Relaxed structures from a DFT study of Zn on Sn's site next to a vacancy of O in SnO2 (P42/mnm)

They can include metastable forms, forms that only their symmetry keeps from distorting, and reference structures, such as a clean host or a free molecule. Many lattices were held, and may come from another functional. Learned potentials proposed many of the starting structures, and made any amorphous part.

A supercell with the defect (79 O, 39 Sn and 1 Zn atoms, charge +1, net moment 1 μB), relaxed in HSE06:
119
Lattice="9.5191 -4.7596 -6.4013 -4.7596 -9.5191 6.4013 -9.5191 4.7596 -6.4013" pbc="T T T"
O 0.89 -0.913 -11.192
O 1.371 -3.294 -9.58
O -3.33 1.47 -9.601
O -1.42 -1.519 -9.534
O -3.828 -5.704 -8.006
O 3.819 -3.856 -7.989
Sn 2.347 -2.404 -7.968
Sn -2.559 -2.193 -7.99
O 0.924 -0.897 -8.001
O -3.921 -0.803 -7.991
O -5.75 0.961 -8.019
O -3.304 -8.066 -6.396
O -1.455 -6.163 -6.406
O 3.304 -6.236 -6.404
Sn -4.735 -4.805 -6.408
Sn 4.768 -4.791 -6.4
O -3.241 -3.318 -6.434
O 1.373 -3.28 -6.408
O 6.212 -3.321 -6.397
O -6.182 -1.475 -6.41
O -1.448 -1.491 -6.433
Sn -4.86 0.095 -6.389
O -8.08 1.48 -6.402
O -3.339 1.48 -6.4
Zn 0.275 -5.026 -6.338
O -8.529 -0.983 -4.922
O -5.712 -8.615 -4.782
O -0.912 -8.599 -4.793
O 3.88 -8.594 -4.787
Sn 2.399 -7.168 -4.782
Sn 7.169 -7.16 -4.784
Sn -7.154 -7.143 -4.8
Sn -2.339 -7.12 -4.829
O -3.816 -5.68 -4.8
O 5.694 -5.697 -4.769
O -5.624 -3.85 -4.814
O -0.931 -3.822 -4.8
O 3.808 -3.843 -4.834
Sn -7.084 -2.441 -4.825
Sn 2.334 -2.388 -4.837
Sn -2.449 -2.299 -4.805
O -3.88 -0.875 -4.829
O 0.899 -0.901 -4.802
O -5.746 0.943 -4.766
Sn -7.177 2.417 -4.793
O 0.986 -5.743 -4.69
Sn -9.349 -0.165 -3.331
O -1.495 -10.988 -3.179
Sn -4.745 -9.491 -3.189
Sn -0.008 -9.536 -3.194
Sn 4.769 -9.548 -3.193
O 1.498 -8.12 -3.179
O -3.29 -8.038 -3.214
O -6.218 -6.221 -3.203
O -1.459 -6.18 -3.21
O 3.341 -6.242 -3.181
Sn -9.529 -4.769 -3.209
Sn -4.744 -4.78 -3.198
Sn 0.081 -4.834 -3.172
Sn 4.696 -4.704 -3.228
O -8.053 -3.309 -3.22
O -3.288 -3.301 -3.223
O 1.409 -3.278 -3.219
O -6.219 -1.462 -3.219
O -10.965 -1.388 -3.186
O -1.46 -1.448 -3.224
Sn -4.779 0.011 -3.185
O -3.317 1.453 -3.205
O 6.3 -8.102 -3.133
O -8.601 -0.913 -1.67
Sn 2.36 -11.906 -1.599
O 0.9 -10.466 -1.597
O -5.713 -8.605 -1.596
O -0.91 -8.58 -1.603
O 3.894 -8.598 -1.592
Sn 2.407 -7.173 -1.597
Sn -7.154 -7.127 -1.6
Sn -2.37 -7.134 -1.608
O -8.608 -5.68 -1.605
O -3.825 -5.678 -1.598
O 0.956 -5.709 -1.567
O -10.429 -3.834 -1.608
O -5.663 -3.836 -1.608
O -0.905 -3.845 -1.631
Sn -11.858 -2.363 -1.57
Sn -7.137 -2.389 -1.609
Sn -2.362 -2.385 -1.606
Sn 2.343 -2.333 -1.613
O -3.831 -0.938 -1.608
O 0.895 -0.899 -1.606
Sn 4.745 -14.256 0.004
O -1.472 -10.961 0
O 3.301 -10.992 0.001
Sn -4.746 -9.501 -0.005
Sn -0.007 -9.522 -0.002
O 1.504 -8.118 -0.01
O -3.3 -8.043 -0.002
O -10.996 -6.201 0.002
O -6.22 -6.211 0
O -1.454 -6.204 -0.004
Sn -9.519 -4.756 0
Sn -4.751 -4.76 -0.001
Sn -0.005 -4.744 -0.035
O -8.052 -3.305 -0.003
O -3.268 -3.316 0.011
O -1.442 -1.476 0.011
O 0.914 -10.445 1.597
O -5.702 -8.596 1.586
O -0.907 -8.567 1.599
Sn -7.152 -7.133 1.599
Sn -2.372 -7.127 1.601
O -8.611 -5.69 1.602
O -3.821 -5.674 1.605
O -0.88 -3.875 1.628
O -1.486 -10.973 3.172
Sn -4.759 -9.483 3.195
O -3.279 -8.033 3.21
O -6.222 -6.225 3.203
O -5.701 -8.597 4.798
